DFT results

otherwise H-saturated Si(110) surface, band of the bend of SiH bonded to Ge and two Si (mixed with the wag of PH2 bonded to Ge; 3 modes per cell) at the reacting site after the step PH3(g) → PH2* + H* (at two bonded surface atoms (bare Ge and bare Ge)), 1.3 nm² cell
functional: GGA-PBEsol
remark: not checked against measurements; the product may have lower forms
out-of-plane IR intensity per cell: 3.3 km/mol

adsorbate-free Mo(110), band of the rock of CH3 bonded to Mo and Si (mixed with the rock of CH3 bonded to Si; the highest in wavenumber of 3 such; one mode per cell) at the reacting site before the step Cl* + SiMe3* → SiMe3Cl (earlier: SiMe3Cl dissociates at its bond to Cl), 1.1 nm² cell
functional: GGA-PBEsol
remark: not checked against measurements
out-of-plane IR intensity per cell: 26 km/mol